formula	space group	theory	permittivity at 633 nm (ε1)	permittivity at 633 nm (ε2)
ZrV$_2$Mn$_3$	P4/mmm, No. 123	r2SCAN	5.5	20
BaIn2Ga2	I4/mmm	r2SCAN	0.72	27
EuIn$_2$P$_2$	P6$_3$/mmc, No. 194	r²SCAN+rVV10	12	2.9
BaCuAl	Pnma, No. 62	r2SCAN	-3.8	24